DFT results

rev-vdW-DF2 gives MoOF4* → MoOF3* + F* on Mo(110) precovered with 10.7 NH/nm² (surface cell area 1.12 nm²) (remark: the barrier may be too high, as the path starts above the reactants' lowest state; the layer rearranges into a higher form than its reference, and a lower one may exist) a Mo-F distance in the transition state (breaking bond) of 2.88 Å, a magnitude of the transition state's imaginary frequency (rigid slab) of 90 cm-1, a net Bader charge on the adsorbate in the transition state of -2.02 e and a zero-point correction to the forward barrier of -0.01 eV.